Hf3TiS4Se4 in Pm by r2SCAN+rVV10 (remark: doubtful) -> electron effective mass 0.62 electron masses
ZrSn2S2Se4 in Cm by LDA (remark: doubtful: the gap is so narrow that the bands may be inverted) -> electron effective mass 0.89 electron masses
Sn4SSe7 in Cm, sheet, 1 layer by HSE03 (remark: doubtful) -> electron effective mass 0.32 electron masses
In7GaSe8 in Cm, freestanding sheet, 1-layer by HSE06+D3(BJ) -> electron effective mass 0.19 electron masses